DFT results

compound, system, method, remark, result
pair of neutral Sr and Te atoms in vacuum, "lowest-energy electronic solution found, interaction potential in units of the bare nucleus–nucleus Coulomb energy", scalar-relativistic r²SCAN, not checked against measurements, Coulomb screening factor for atoms 2.2 Å apart 2.16e-05; Coulomb screening factor for atoms 2.4 Å apart -0.000163; Coulomb screening factor for atoms 2.6 Å apart -0.000262
pair of neutral K and Cr atoms in vacuum, "lowest-energy electronic solution found, interaction potential in units of the bare nucleus–nucleus Coulomb energy", scalar-relativistic r²SCAN, not checked against measurements, Coulomb screening factor for atoms 1.1 Å apart 0.00849; Coulomb screening factor for atoms 1.2 Å apart 0.00628; Coulomb screening factor for atoms 1.3 Å apart 0.00464; Coulomb screening factor for atoms 1.4 Å apart 0.00344; Coulomb screening factor for atoms 1.5 Å apart 0.00250; Coulomb screening factor for atoms 1.6 Å apart 0.00183
pair of neutral Mo and Re atoms in vacuum, "lowest-energy electronic solution found, interaction potential in units of the bare nucleus–nucleus Coulomb energy", scalar-relativistic r²SCAN, not checked against measurements, Coulomb screening factor for atoms 0.8 Å apart 0.0112; Coulomb screening factor for atoms 0.9 Å apart 0.00738; Coulomb screening factor for atoms 1 Å apart 0.00486
pair of neutral Si and Zn atoms in vacuum, "lowest-energy electronic solution found, interaction potential in units of the bare nucleus–nucleus Coulomb energy", scalar-relativistic r²SCAN, not checked against measurements, Coulomb screening factor for atoms 0.5 Å apart 0.0677; Coulomb screening factor for atoms 0.6 Å apart 0.0475; Coulomb screening factor for atoms 0.7 Å apart 0.0322; Coulomb screening factor for atoms 0.8 Å apart 0.0213; Coulomb screening factor for atoms 0.9 Å apart 0.0144; Coulomb screening factor for atoms 1 Å apart 0.0101
pair of neutral Ga and Tc atoms in vacuum, "lowest-energy electronic solution found, interaction potential in units of the bare nucleus–nucleus Coulomb energy", scalar-relativistic r²SCAN, not checked against measurements, Coulomb screening factor for atoms 0.3 Å apart 0.132; Coulomb screening factor for atoms 0.35 Å apart 0.103; Coulomb screening factor for atoms 0.4 Å apart 0.0818; Coulomb screening factor for atoms 0.45 Å apart 0.0660; Coulomb screening factor for atoms 0.5 Å apart 0.0539; Coulomb screening factor for atoms 0.6 Å apart 0.0339
pair of neutral N and Mn atoms in vacuum, "lowest-energy electronic solution found, interaction potential in units of the bare nucleus–nucleus Coulomb energy", scalar-relativistic r²SCAN, not checked against measurements, Coulomb screening factor for atoms 0.4 Å apart 0.116; Coulomb screening factor for atoms 0.45 Å apart 0.0951; Coulomb screening factor for atoms 0.5 Å apart 0.0766; Coulomb screening factor for atoms 0.6 Å apart 0.0479; Coulomb screening factor for atoms 0.7 Å apart 0.0292; Coulomb screening factor for atoms 0.8 Å apart 0.0177
pair of neutral Be and La atoms in vacuum, "lowest-energy electronic solution found, interaction potential in units of the bare nucleus–nucleus Coulomb energy", scalar-relativistic r²SCAN, not checked against measurements; r2SCAN's free La atom has a configuration that isn't the lowest in CCSD(T), Coulomb screening factor for atoms 2.2 Å apart -0.000349; Coulomb screening factor for atoms 2.4 Å apart -0.000674
an isolated pair of neutral Be and V atoms, "lowest electronic state found, the interaction energy over the bare nuclei's repulsion", scalar-relativistic r²SCAN, not checked against measurements, Coulomb screening factor for atoms 0.07 Å apart 0.613; Coulomb screening factor for atoms 0.1 Å apart 0.517; Coulomb screening factor for atoms 0.125 Å apart 0.455; Coulomb screening factor for atoms 0.15 Å apart 0.404; Coulomb screening factor for atoms 0.2 Å apart 0.321; Coulomb screening factor for atoms 0.25 Å apart 0.254